Simulation summary

1. NiPt2O6 (space group C2/c, No. 15): r²SCAN+U density 8.02 g/cm³, energy above competing phases 101 meV/atom
2. BaPd2P2 (space group I4/mmm, No. 139), spin-orbit: if heavy: r2SCAN logarithmic mean energy of the phonons that couple in r2SCAN, with any correction for spin-orbit coupling 4.5 meV, London penetration depth without defects in r2SCAN, with any correction for spin-orbit coupling 69 nm, coherence length without defects in r2SCAN, with any correction for spin-orbit coupling 41 nm, spread of the superconducting gap over the Fermi surface in r2SCAN, with any correction for spin-orbit coupling 66 %, product of λ and the phonons' mean square energy in r2SCAN, with any correction for spin-orbit coupling 151 meV²
3. Mo3Si4As4Se2S6 (space group Cm, No. 8): r²SCAN, of the electrons alone, at long wavelengths birefringence 1.068, refractive index 3.088
4. PbS3 (space group P21/m, No. 11): perturbation theory (r²SCAN) electronic permittivity, as AMSET was given it 11.7
5. ferrous oxide (space group Ama2, No. 40), gap: HSE06, wavelength: 633, thickness: 200: r²SCAN+U with independent particles and HSE06's gap spread of the onset of absorption between polarisations 0.13 eV, absorption coefficient at 633 nm 0.08 per μm, limiting solar efficiency of a film 200 nm thick 2.7 %, electronic permittivity by independent particles 4.32 [observed: FeO (Fm-3m): electronic permittivity = 11.13 (298 K, IR reflectivity)]
6. yttrium lithium fluoride (space group P4/nbm, No. 125): an optimally tuned hybrid (PBE-based, with a spin-orbit correction) computed excess of the least direct gap over the band gap, by the optimally tuned hybrid 0.00 eV
7. BaSr2Be4Si4B4O21 (space group Pmn21, No. 31): HSE06 computed least direct gap 8.09 eV
8. LiIn2GeSb (space group I212121, No. 24), non-spin-polarized: r2SCAN density 5.34 g/cm³, cohesive energy 2.83 eV/atom, states at Fermi level 0.001 per eV per atom
9. TlBa2PbO6 (space group C2/m, No. 12): r²SCAN+rVV10 density 8.31 g/cm³, energy above competing phases 84 meV/atom, states at Fermi level 0.29 per eV per atom
10. AcNpO4 (space group R-3m, No. 166): r²SCAN+U highest vibration at Γ, without the longitudinal shift 604 cm⁻¹, share of the strongest infrared line in the strength of all 55 %, strength of the strongest infrared line 3177 km/mol per formula unit, strength per volume of all the infrared lines 66.15 km/mol per Å³, frequency of the strongest infrared line 267 cm⁻¹
11. Na2InAlSn4 (space group P21, No. 4), temperature: 300: Boltzmann equation in r²SCAN mean lattice thermal conductivity at 300 K by the Boltzmann equation in r2SCAN 1.02 W/(m K), lattice thermal conductivity in its worst direction at 300 K by the Boltzmann equation in r2SCAN 0.91 W/(m K), ratio of the best direction's lattice thermal conductivity to the worst's at 300 K by the Boltzmann equation in r2SCAN 1.25, mean width of the phonons, as a share of their frequency, at 300 K by the Boltzmann equation in r2SCAN 3.25 %, share of the lattice thermal conductivity that is tunnelling between modes at 300 K by the Boltzmann equation in r2SCAN 11.54 %
12. LiTiPdIn (space group F-43m, No. 216), temperature: 600, bands: hse06, carriers: holes, doping: 19: AMSET without the carriers' screening of phonons (r²SCAN's bands fitted to HSE06's, with spin-orbit coupling) Seebeck coefficient with 10¹⁹ holes per cm³ at 600 K by AMSET 572 μV/K, peak power factor with holes at 600 K by AMSET 111.5 μW/(cm K²), peak power factor with holes at 600 K by AMSET along the best axis 111.5 μW/(cm K²), ratio of the best axis's peak power factor with holes at 600 K by AMSET to the worst axis's at that doping 1.0, peak figure of merit with holes at 600 K for an assumed lattice 2.50